DFT results

## InGaZnO₄ (IGZO) (P2/m, no. 10), Al_Zn-Al_Zn, ordered alloy
PBE0 results
binding energy (positive if they attract) (Al_Zn(+1) + Al_Zn(+1) → Al_Zn–Al_Zn(+2)): -0.44 eV

## CaYCu4Si4 (P4/mmm), (100) surface, ending in CaCu2Si2 over YCu2Si2
r²SCAN results
work function: 4.11 eV

## Ca2GaGeP (P21/m), (100) surface, ending in CaP over Ca
r2SCAN+rVV10 results
tensile surface stress averaged over directions: 1.0 N/m

## W₃Se₄S₂ (P6̄m2, no. 187), F_S center
r2SCAN+rVV10 with HSE06 band edges results
remark: The perfect crystal gains by a distortion that a defect or a carrier set off in another calculation, so it is probably unstable at 0 K, and these numbers are for the undistorted form
transition level above valence band (+1/0): 0.36 eV
transition level below conduction band (+1/0): 0.72 eV

## cubic gallium arsenide, Cu_Ga-Mg_Ga
HSE results
remark: shallow levels aren't counted
highest stable charge: -1 e
lowest stable charge: -3 e

## monoclinic hafnium oxide, S_O-Cuᵢ
HSE results
remark: S_O–Cu_i(+7) may not be converged; the host may rearrange around S_O–Cu_i(+7); a level of S_O–Cu_i may be missing
net spin moment (charge +7): 0 μB

## bismuth indium sulfide (Bi₄In₂S₉) (P3̄c1, no. 165), S_Bi center, 4d site at (1/3, 2/3, 0.31)
HSE results
transition level above valence band (+1/-1): 0.56 eV
transition level below conduction band (+1/-1): 0.69 eV

## La5Ta2O12 (C2/m), (11-2) surface, ending in O over TaO4, from the bulk band edges
r²SCAN results
electron affinity: 1.68 eV

## Ca₂Nb₂O₇ (calcium pyroniobate) (Cmc2₁, no. 36), (110) surface plane, O termination above Nb and O, from the bulk band edges
r²SCAN results
electron affinity: 3.20 eV

## C (carbon) (Fd3̄m, no. 227), electron self-trapping
r²SCAN results
remark: no self-trapped carrier was found
trapping energy: 0.00 eV

## tantalum vanadium oxide (TaVO₄) (C2/m, no. 12), (010) surface plane, a half layer of TaVO₄ termination above TaVO₄
r2SCAN+U results
calculated gap at face: 1.18 eV

## Y₀.₂₅Nb₀.₇₅B₂ (P6/mmm, no. 191), configurationally random alloy
r²SCAN results
mean nearest neighbour distances (Nb–B): 2.49 Å
mean nearest neighbour distances (Y–B): 2.54 Å